DFT results

* the reaction Ru(dmbd)(CO)3* → Ru(CO)3* + dmbd* on Ru(10-15) precovered with 5.9 NH per nm², 1.69 nm² cell, dmbd: 2,3-dimethylbutadiene: optB88-vdW//rev-vdW-DF2 (remark: the same calculation in rev-vdW-DF2 missed its lab check on clean surfaces' barriers; the layer rearranges into a higher form than its reference, and a lower one may exist; the search may have missed a lower arrangement of the layer) transition-state energy relative to the gas-phase reactant -2.31 eV